With HSE06+D3(BJ), we obtain for Hf-site Bi (5-fold site) in Hf3S4Te2 [#12] (1 out of 9) a substitution energy of 4.3 eV.
Calculations on Li substituting for Cu (site 1 of 2) in kesterite Cu2ZnSnSe4 [I-4] (1 in 8) with HSE06 hybrid DFT yield a substitution energy of -1.6 eV.
Calculations on Si-site Bi in beta-zirconium monosilicide (1 out of 12) with r2SCAN+rVV10 yield a substitution energy of 3.0 eV.
With SevenNet-0 (machine-learned potential), we obtain for vanadium-site Mn (6-fold site) in NbV2 [#194] (1 out of 24) a substitution energy of -0.6 eV.
With MACE-MPA-0+D3(BJ) (machine-learned potential), we obtain for Pb-site Ge in tetragonal lead titanate [#99] (1 out of 8) a substitution energy of 0.5 eV.
Calculations on Pb-site In in Zr5Pb3Sb [#193] (1 out of 12) with DFT (PBEsol) yield a substitution energy of 0.0 eV.
Calculations on Zn-site Cd (site 2 of 2) in BeHgZn2Te4 [#82] (1 out of 10) with r2SCAN meta-GGA yield a substitution energy of 0.0 eV.
Calculations on Pt-site Cu (8-fold site) in LaPt4Ga6 [#187] (1 out of 12) with DFT (PBEsol) yield a substitution energy of 1.3 eV.
With MACE-MPA-0 (machine-learned potential), we obtain for Ga-site Ge (site 4 of 4) in gallium(III) sulfide (Ga2S3) [#8] (1 out of 12) a substitution energy of 1.7 eV.
Calculations on Tl substituting for Cd (site 4 of 4) in Cd4Zn4SSe7 [Pm] (1 in 8) with PET-OMat-S (machine-learned potential) yield a substitution energy of 1.3 eV.
Calculations on Ge substituting for Si in Nb5Si2P [Fmmm] (1 in 8) with r2SCAN+rVV10 yield a substitution energy of 0.6 eV.
Calculations on La substituting for Y (20-fold site) in YCuAl2 [C2/m] (1 in 9) with PET-MAD-S 1.6 (machine-learned potential) yield a substitution energy of 0.1 eV.